Computed values

Q: What does r²SCAN give for BaCoO₂ (P4/nmm) (remark: not the ground state)?
A: The reflectance at 589 nm is 9.863 %, the refractive index at 589 nm is 1.909, the extinction coefficient at 589 nm is 0.100, the refractive index at 193 nm is 2.084 and the extinction coefficient at 193 nm is 0.874.

Task: estimate the r²SCAN result for an atomically thin sheet of AgSbGa₂S₅ (remark: doubtful).
Answer: work function 3.81 eV